First-principles data

r2SCAN+rVV10 run on C5H7N3S [P21/c] finished: C 2p orbital occupancy per atom = 2.7, DOS-weighted average of E − E_VBM over occupied C 2p states = -5.06 eV, H 1s orbital occupancy per atom = 0.7, DOS-weighted average of E − E_VBM over occupied H 1s states = -5.47 eV, N 2p orbital occupancy per atom = 3.7, DOS-weighted average of E − E_VBM over occupied N 2p states = -3.86 eV
r2SCAN run on CoRuRh2 [P4/mmm] finished: Vzz at the Co nucleus = 2.76 ×10²¹ V/m², EFG asymmetry parameter η at the Co site = 0.00, Co quadrupolar coupling constant CQ (absolute value) = 28.0 MHz, highest nuclear quadrupole resonance frequency of cobalt = 6.00 MHz, Vzz at the Ru nucleus = -1.92 ×10²¹ V/m², EFG asymmetry parameter η at the Ru site = 0.00